compound	space group	functional	result
ordered LiTa0.25Nb0.75O3	R3	hybrid DFT (HSE06)	density 5.36 g/cm^3; ΔE vs. competing phases 2 meV per atom
Cu32Cd15CrO64	C2	r2SCAN+U	density 6.72 g/cm^3; ΔE vs. competing phases 27 meV per atom; Fermi-level density of states 0.09 per eV per atom